First-principles data

According to Hartree-Fock, Cs3RbBr8 in Cm (remark: doubtful: it includes the strain energy of another functional's geometry) has an energy of mixing from CsBr2 and RbBr2 in the C2/m structure of 1.696 meV/atom.